DFT results

According to r2SCAN+U, Ni1 O6 Te1 Ti1 (P4_2nm, #102) has a density of 5.67 g/cm^3 and an energy relative to competing phases of -28 meV per atom.

According to r2SCAN+U, NaCaMnO4 (Pnma) has a heat of formation of -2.22 eV/atom.

According to HSEsol, Co1 O32 Se8 Te7 (P1, #1) (remark: the magnetic order is undecided) has a net spin moment of 0.10 μB per atom.

According to HSE06, the potassium yttrium copper selenide K2Y4Cu4Se9 (C2/m, #12) has a theoretical smallest direct gap of 1.75 eV.

At the r²SCAN level, a Br interstitial (Br_i) in alpha-NbO2 (remark: with one O atom pushed out of its site) shows a volume occupied by a single inserted Br atom of 12.7 Å³.

At the DD-r2SCANH with spin-orbit coupling level, stannite Cu2CdSiTe4 (I-42m) shows an offset of the lowest direct gap above the band gap computed with DD-r²SCANH of 0.04 eV.

According to r²SCAN, the zirconium osmium nitride Zr4Os2N (Fd-3m, #227) has a net spin moment of 0.00 μB per atom.

At the r2SCAN+rVV10 level, Hg7Cd8TcTe8S8 (P1) shows a volume of 29.6 Å^3/atom.

According to r²SCAN, intermetallic TbPt2In (Pnma, #62) has a density of 13.61 g/cm^3, an energy relative to competing phases of 70 meV per atom and a density of states at the Fermi level of 0.44 per eV per atom.

At the r²SCAN level, Rb2Ca(CO3)2 (R-3m) shows a modulus of rigidity (G) of 22 GPa and an elastic modulus (E) of 56 GPa.

At the r²SCAN level, Ge3 Si1 Ti2 (C222_1, #20) shows an average vacancy-set energy of 1.81 eV.

According to LDA, Sc3GaN2 (P63/mmc) has a heat of formation of -1.75 eV/atom.